DFT results

| crystal | case | theory | remark | polar displacement of the metals along the metal-oxygen chain axis [Å] |
|---|---|---|---|---|
| an NbOI2-type monolayer of NbOClI (Cl above, I below) | relaxed from a polar start | GGA-PBEsol | the same calculation in r2SCAN+rVV10 missed its lab check | 0.084 |
| monolayer of NbOCl2 isostructural with NbOI2 | strain of -2% along the metal-oxygen chains, halogen-bridged lattice constant held, relaxed from polar initial positions | DFT-LDA | the same calculation in r2SCAN+rVV10 missed its lab check; it has no polar well | 0.000 |